Computed values

- SiC (space group F-43m, #216), under [211] uniaxial tensile stress: RPBE (remark: not checked against measurements) ε_eng at peak tensile stress 16.6 %
- In2O3 (space group Ia-3), bixbyite-type structure, in tension along [110], other stresses relaxed: r²SCAN (remark: not checked against measurements; earlier instabilities weren't tested) ε_eng at peak tensile stress 15 %
- ZnS (zinc sulfide) (space group F-43m, #216), under [100] uniaxial tensile stress: r²SCAN (remark: not checked against measurements; in r2SCAN an instability sets in before the peak) ε_eng at peak tensile stress 50 %
- MgF2 (space group P42/mnm), rutile-type structure, in tension along [100], other stresses relaxed: RPBE (remark: not checked against measurements) ε_eng at peak tensile stress 22.5 %
- VN (vanadium nitride) (space group Fm-3m, #225), under [111] uniaxial tensile stress: RPBE (remark: not checked against measurements; in r2SCAN the structure is unstable, or nearly so, even before it's strained; another distortion may set in much earlier; earlier instabilities weren't tested) ε_eng at peak tensile stress 50 %
- TaC (space group Fm-3m), in tension along [110], other stresses relaxed: GGA-PBEsol (remark: not checked against measurements; in r2SCAN an instability sets in before the peak) ε_eng at peak tensile stress 37.5 %
- SrF2 (strontium fluoride) (space group Fm-3m, #225), cubic fluorite phase, [111] tensile loading, zero lateral and shear stresses: RPBE (remark: not checked against measurements) ε_eng at peak tensile stress 12.5 %
- SiO2 (space group P42/mnm), rutile-type structure, in tension along [110], other stresses relaxed: r²SCAN (remark: not checked against measurements; in r2SCAN an instability sets in before the peak) ε_eng at peak tensile stress 15 %
- CuI (space group F-43m), in tension along [111], other stresses relaxed: r²SCAN (remark: not checked against measurements; the functionals may not fail in the same way) ε_eng at peak tensile stress 13.8 %
- LiF (lithium fluoride) (space group Fm-3m, #225), under [100] uniaxial tensile stress: r²SCAN (remark: not checked against measurements; in r2SCAN an instability sets in before the peak) ε_eng at peak tensile stress 17.5 %
- Co (space group Fm-3m, #225), under [100] uniaxial tensile stress: GGA-PBEsol (remark: not checked against measurements; in PBEsol an instability sets in before the peak) ε_eng at peak tensile stress 37.5 %
- TiSi2 (space group Cmcm), C49 structure, axes a < c < b, in tension along [010], other stresses relaxed: GGA-PBEsol (remark: not checked against measurements) ε_eng at peak tensile stress 25 %
- WC (tungsten carbide) (space group P-6m2, #187), WC-type, uniaxial tension along [0001], other stress components relaxed: r²SCAN (remark: not checked against measurements; in r2SCAN an instability sets in before the peak) ε_eng at peak tensile stress 27.5 %
- intermetallic NiAl (space group Pm-3m, #221), under [221] uniaxial tensile stress: r²SCAN (remark: not checked against measurements; in r2SCAN an instability sets in before the peak) ε_eng at peak tensile stress 20 %
- Rh2Si (rhodium silicide) (space group Pnma, #62), Co2Si prototype, b < a < c setting, [010] tensile loading, other stresses relaxed to zero: r²SCAN (remark: not checked against measurements; in r2SCAN an instability sets in before the peak) ε_eng at peak tensile stress 17.5 %